Q: What does r2SCAN on HSE06 geometries give for a nearest-neighbor N_O–N_O pair in baddeleyite (ZrO2) (charge -1, spin 1/2, on the O site with 4 Zr at a mean 2.21 Å and the O site with 4 Zr at a mean 2.21 Å, about Ci symmetry, nucleus: Zr with 6 O at 2.05 to 2.30 Å and 1 N at 2.18 Å, 2.18 Å from the atom with the most spin, mean of 2 alike) (remark: this charge is never the stable one; the isotropic part is numerically unsure by about 3 MHz; the isotropic part lacks core polarization; in a test radical the isotropic part was over 25% off the all-electron value)?
A: The isotropic component of the ⁹¹Zr hyperfine tensor is -9.46 MHz.

Q: What does HSE06 give for La on Hf's site next to interstitial H in HfZrO4 (space group Pc) (polar orthorhombic phase, Hf and Zr in alternate (001) planes, charge -1, spin 1/2, about C1 symmetry, nucleus: Zr with 7 O at 2.03 to 2.30 Å, 3.53 Å from the atom with the most spin) (remark: hardly checked against measurements for such a metal; this charge is never the stable one; much of the isotropic part may be the PAW potential's error; the isotropic part is numerically unsure by about 3 MHz; the orbital term is left out, and may be large; the isotropic part lacks core polarization)?
A: The isotropic component of the ⁹¹Zr hyperfine tensor is -11.6 MHz.

Q: What does DD-PBE0 on HSE06 geometries give for a nearest-neighbor v_O–v_O pair in zircon-type ZrSiO4 (charge -1, spin 1/2, about C2 symmetry, nucleus: Zr with 6 O at 2.23 to 2.32 Å, with the most spin) (remark: hardly checked against measurements for such a metal; this charge is never the stable one; much of the isotropic part may be the PAW potential's error; the isotropic part is numerically unsure by about 3 MHz; the orbital term is left out, and may be large; the isotropic part lacks core polarization)?
A: The isotropic component of the ⁹¹Zr hyperfine tensor is 142 MHz.

Task: estimate the DD-PBE0 on HSE06 geometries result for Lu on Hf's site next to Zr on Hf's site in monoclinic HfO2 (space group P21/c) (charge +1, spin 1, about C1 symmetry, nucleus: Zr with 7 O at 2.07 to 2.18 Å, part of the defect, 3.69 Å from the atom with the most spin) (remark: the isotropic part is numerically unsure by about 3 MHz; the isotropic part lacks core polarization).
Answer: isotropic component of the ⁹¹Zr hyperfine tensor 5.70 MHz